DFT results

Mn substituting for Ni at the Si-terminated NiSi₂(111)/Ti-terminated TiN(111) coincidence interface, one solute atom per 0.88 nm², matched at 7:12 surface cells, rotated by 10.9°, TiN strained by -2.8% and -2.8%
functional: DFT-r2SCAN
remark: not checked against measurements; an idealized interface, with no sites tried inside the TiN; the conductor would break within itself first
fracture-surface segregation energy of a substitutional solute relative to bulk NiSi₂, solute on the NiSi₂ side (negative if bound): 0.66 eV